DFT results

1. CaCl2, freestanding sheet, +3% in-plane uniaxial strain perpendicular to the shortest lattice vector, other dimensions fixed: DFT (LDA) strain energy per atom 3.327 meV/atom, uniaxial membrane stress (negative in compression) 0.770 N/m
2. tetragonal Sc3Al2N5 (I4/mmm, tetragonal), shear strain of +1.12% between the [110] and [001] directions: DFT-PBEsol strain energy per atom 0.758 meV/atom, tangential stress 2.122 GPa
3. orthorhombic Mo3WS8 (Imm2, orthorhombic), (010) in-plane biaxial strain of +1%: PET-OMAD-S+D3(BJ) (machine-learned potential) strain energy per atom 3.050 meV/atom, average of the two in-plane principal stresses (tension taken as positive) 2.948 GPa
4. wurtzite GaP (P63mc, hexagonal), -0.8% [0001] uniaxial strain: MACE-MPA-0 (machine-learned potential) strain energy per atom 0.714 meV/atom, uniaxial stress σ (positive in tension) -1.369 GPa
5. tetragonal Ba2MnReSb4 (I-4m2, tetragonal), +1.5% [110] uniaxial strain: SevenNet-0 (machine-learned potential) strain energy per atom 1.097 meV/atom, uniaxial stress σ (positive in tension) 0.776 GPa
6. monoclinic HfVSe4 (Pc, monoclinic), (001)-plane biaxial strain: +1.5%, cell clamped out of plane: SevenNet-l3i5 (machine-learned potential) strain energy per atom 4.491 meV/atom, average of the two in-plane principal stresses (tension taken as positive) 2.099 GPa
7. Al4P3As (R3m), -1% uniaxial strain along [11-20]: PET-OMAD-S+D3(BJ) (machine-learned potential) strain energy per atom 0.756 meV/atom, uniaxial stress σ (positive in tension) -1.155 GPa
8. alpha-WO3 (P4/ncc, tetragonal), (001) in-plane biaxial strain of +3.6%: MACE-MPA-0 (machine-learned potential) (remark: doubtful) strain energy per atom 44.15 meV/atom, average of the two in-plane principal stresses (tension taken as positive) 14.70 GPa
9. rhombohedral SrCu4As2 (R-3m, rhombohedral), (0001) in-plane biaxial strain of -1%: MACE-MPA-0 (machine-learned potential) strain energy per atom 2.084 meV/atom, average of the two in-plane principal stresses (tension taken as positive) -1.962 GPa
10. trigonal TiO2 (P3121, trigonal), -0.5% [11-20] uniaxial strain: PET-MAD-S 1.6+D3(BJ) (machine-learned potential) strain energy per atom 0.076 meV/atom, uniaxial stress σ (positive in tension) -0.235 GPa
11. α-quartz SiO2 (P3221), -0.8% biaxial strain in the (0001) plane: DFT (r2SCAN) strain energy per atom 0.740 meV/atom, average of the two in-plane principal stresses (tension taken as positive) -0.728 GPa
12. colquiriite LiCaAlF6, (0001) in-plane biaxial strain of -1.5%: DFT-PBEsol strain energy per atom 2.390 meV/atom, average of the two in-plane principal stresses (tension taken as positive) -1.765 GPa
13. FeGe2 (Fmmm), +2% biaxial strain in the (110) plane: DFT-PBEsol strain energy per atom 10.43 meV/atom, average of the two in-plane principal stresses (tension taken as positive) 5.885 GPa
14. Li2H6SeSO10 (P1), +0.8% biaxial strain in the (010) plane: DFT-PBEsol strain energy per atom 0.188 meV/atom, average of the two in-plane principal stresses (tension taken as positive) 0.431 GPa
15. rhombohedral Co4GeSi3 (R3, rhombohedral), under uniaxial strain of +2% in the [11-20] direction, other dimensions fixed: GFN1-xTB (tight binding) strain energy per atom 3.966 meV/atom, uniaxial stress σ (positive in tension) 5.314 GPa
16. VReS4, freestanding sheet, uniaxial strain of +4.5% parallel to the shortest primitive vector: MACE-MPA-0 (machine-learned potential) strain energy per atom 23.55 meV/atom, uniaxial membrane stress (negative in compression) 2.730 N/m
17. trigonal ZrTiS4 (P-3m1, trigonal), (0001)-plane biaxial strain: +3%, cell clamped out of plane: PBE+D3(BJ) strain energy per atom 16.25 meV/atom, average of the two in-plane principal stresses (tension taken as positive) 4.530 GPa
18. tetragonal TiRuO4 (P-421m, tetragonal), (100) in-plane biaxial strain of -0.5%: MACE-MPA-0 (machine-learned potential) strain energy per atom 0.288 meV/atom, average of the two in-plane principal stresses (tension taken as positive) -0.856 GPa
19. MgZnO2 (P-4m2), -2% biaxial strain in the (001) plane: rigid-ion Morse (force field) strain energy per atom 2.326 meV/atom, average of the two in-plane principal stresses (tension taken as positive) -1.652 GPa
20. cubic BaZrO3, (111)-plane biaxial strain: +2%, cell clamped out of plane: DFT-PBEsol strain energy per atom 13.35 meV/atom, average of the two in-plane principal stresses (tension taken as positive) 6.979 GPa
21. tetragonal PbSnTe2 (P4/mmm, tetragonal), +0.75% [100] uniaxial strain: vdW-DF strain energy per atom 0.254 meV/atom, uniaxial stress σ (positive in tension) 0.334 GPa
22. cubic Cu2S (Pn-3m, cubic), (001) in-plane biaxial strain of -1.5%: DFT (r2SCAN) strain energy per atom 0.402 meV/atom, average of the two in-plane principal stresses (tension taken as positive) -0.146 GPa
23. rhombohedral MgBi2TiO6 (R-3, rhombohedral), (0001)-plane biaxial strain: +1.5%, cell clamped out of plane: DFT-PBEsol strain energy per atom 4.477 meV/atom, average of the two in-plane principal stresses (tension taken as positive) 4.088 GPa
24. trigonal SnSi4C5 (P3m1, trigonal), (0001) in-plane biaxial strain of -2.4%: DFT-PBE strain energy per atom 21.92 meV/atom, average of the two in-plane principal stresses (tension taken as positive) -12.93 GPa
25. monoclinic Bi2Sb2S3Te3 (Cm, monoclinic), +0.75% [010] uniaxial strain: PBE+D3(BJ) strain energy per atom 0.292 meV/atom, uniaxial stress σ (positive in tension) 0.447 GPa
26. rhombohedral CdZnSeTe (R3m, rhombohedral), (10-10) in-plane biaxial strain of +1.2%: MACE-MPA-0 (machine-learned potential) strain energy per atom 1.802 meV/atom, average of the two in-plane principal stresses (tension taken as positive) 0.795 GPa
27. orthorhombic Sn2SSe (Pmn21, orthorhombic), (010)-plane biaxial strain: +2%, cell clamped out of plane: DFT (LDA) strain energy per atom 6.072 meV/atom, average of the two in-plane principal stresses (tension taken as positive) 1.870 GPa
28. tetragonal Hg2STe (P-4m2, tetragonal), +1% [001] uniaxial strain: DFT (LDA) strain energy per atom 0.235 meV/atom, uniaxial stress σ (positive in tension) 0.257 GPa
29. monoclinic Sn6SSe2Te3 (C2/m, monoclinic), (001) in-plane biaxial strain of +1%: DFT-PBEsol strain energy per atom 1.223 meV/atom, average of the two in-plane principal stresses (tension taken as positive) 0.709 GPa
30. monoclinic Ta2O5 (Cm, monoclinic), shear strain of +1.5% between the [001] and [010] directions: MACE-MPA-0 (machine-learned potential) strain energy per atom 0.457 meV/atom, tangential stress 0.747 GPa
31. 4H-ZnS, (0001) in-plane biaxial strain of -1.5%: Stillinger-Weber (force field) strain energy per atom 3.416 meV/atom, average of the two in-plane principal stresses (tension taken as positive) -2.057 GPa
32. cubic Cu4Zn4AsP3 (P-43m, cubic), (001) in-plane biaxial strain of -3%: PET-OMAD-S (machine-learned potential) strain energy per atom 6.172 meV/atom, average of the two in-plane principal stresses (tension taken as positive) -2.463 GPa